DFT results

LaCoGa₃ [I4mm], at the lattice parameters of LaCoSi₃ | PBEsol | room-temperature resistivity 50.2 micro-ohm cm
ZnLi3 [I4/mmm] | PBEsol | room-temperature resistivity 13.0 micro-ohm cm